Computed values

formula, space group, system, functional, remark, result
Hf4BC3, Pm-3m, "neutral C(i) defect, 32-atom cell, from the pure elements", r2SCAN meta-GGA, -, formation energy 0.60 eV
D019 Co3Pt, P63/mmc, "neutral V(Co) defect, 24-atom cell, Pt-rich", DFT (PBEsol), -, formation energy 1.85 eV
TaTiSi, P4/mbm, -, r2SCAN meta-GGA, -, lattice constant a 6.130 Å; lattice constant c 5.004 Å; density 9.074 g/cm³; mean distance to the nearest neighbour 2.571 Å; mean distance from Ti to its 15 nearest neighbours 2.993 Å
SrCaNI, R3m, "neutral Sr(Ca) defect, 28-atom cell", r²SCAN+rVV10, -, calculated widest gap near the Fermi level 2.374 eV; calculated gap between filled and empty levels 2.374 eV
IrNiCu2, P4mm, -, PBEsol+SOC, -, calculated band gap 0.00 eV
Sc3GeN, Cmcm, "Bi(Sc) defect (14-fold site), 1 in 18", MACE-MPA-0 (machine-learned potential), -, substitution energy 2.71 eV
YRh4Ga6, P-6m2, -, r2SCAN meta-GGA, -, lattice constant a 7.322 Å; lattice constant c 3.819 Å
cubic perovskite SrTiO3, -, "W(Ti) defect, 1 in 8", r2SCAN meta-GGA, -, lattice constant a 3.919 Å; mean distance from the doped site to its 6 nearest neighbours 1.935 Å; change in volume per atom 0.965 %
Sc2Ni2Si, Immm, "(100) surface, 5.8 Å film", SOGGA, -, calculated band gap 0.00 eV
LiC2HO2, P-1, "(010) surface, 9.4 Å film", optB88-vdW, -, electron affinity 3.60 eV
Rh3Cu, R-3m, "(11-20) surface, 13.3 Å film", r2SCAN meta-GGA, -, work function 4.59 eV
In5Se, Cm, "(010) surface, 3.8 Å film", DFT (PBEsol), -, mean distance to the nearest neighbour 2.852 Å; distance between the film's outermost nuclei 3.160 Å; shortest distance between two atoms 2.809 Å
Hg5ZnTe6, P3m1, "neutral Hg vacancy (site 4 of 5), 48-atom cell", DFT (PBEsol), -, calculated gap between filled and empty levels 0.000 eV
La2TaNbO8, C2, "As(O) defect (site 1 of 4), 1 in 16", DFT (PBEsol), -, lattice constant a 7.386 Å; lattice constant b 11.72 Å; lattice constant c 5.171 Å; mean distance from the doped site to its nearest neighbour 2.532 Å; change in volume per atom 8.356 %
ScRhZn4, F-43m, "neutral V(Rh) defect, 24-atom cell", r²SCAN+D3(BJ)-ATM, doubtful, net spin moment of the cell 1 μB
FeB4, P63/mmc, "Ga(B) defect (7-fold site), 1 in 32", HSE06 hybrid DFT, -, density of states within about 0.4 eV of the Fermi level 0.086 states/eV per atom; spin polarisation near the Fermi level 17.39 %
LaBi2Sb2, Cmcm, "(100) surface, 9.0 Å film", DFT-LDA, -, density of states within about 0.2 eV of the Fermi level 0.614 states/eV per atom
δ-MoN, P63mc, "Re substituting for Mo (site 1 of 2), 1 in 16", rev-vdW-DF2, doubtful: it includes the strain energy of another functional's geometry, substitution energy 1.36 eV
HfAuZn4, P6/mmm, -, DFT (PBEsol), -, density of states within about 0.2 eV of the Fermi level 0.356 states/eV per atom; shear modulus (Hill average) 49.55 GPa; Young's modulus (Hill average) 131.3 GPa; elastic constant C11 216.9 GPa; elastic constant C12 80.85 GPa; elastic constant C13 81.15 GPa
InGa4AlSb6, P2, "P(Sb) defect (next to 1 Al, 2 Ga and 1 In), 1 in 24", PET-OMAD-S (machine-learned potential), -, substitution energy -0.31 eV
AgInP2Se6, P-31c, "free-standing 2D crystal, 4 layers", HSE06+D3, -, calculated band gap 1.63 eV
Ag2Cu7, I4/mmm, -, MEAM (force field), doubtful: it relaxed to a cell whose proportions differ from the given one's by over 8%, bulk modulus 135 GPa
Ru4NiAl5, P4/mmm, -, DFT (PBEsol), -, bulk modulus 208 GPa
Sc2Cu2Zn3, C2/m, "Al(Zn) defect (12-fold site), 1 in 12", HSE06 hybrid DFT, -, density of states within about 0.4 eV of the Fermi level 0.442 states/eV per atom